| Crystal | Space group | Case | Functional | Remark | Result |
|---|---|---|---|---|---|
| Fe1 Sn4 | P4/mcc | (001)-plane biaxial strain: +1.5% | DFT-PBEsol | doubtful | strain energy per atom 2.950 meV/atom |
| Fe3 Ni2 Pt1 | Cmmm | +2.4% [001]/[100] shear strain | SevenNet-l3i5 (machine-learned potential) | - | strain energy per atom 1.500 meV/atom; shear stress 1.636 GPa |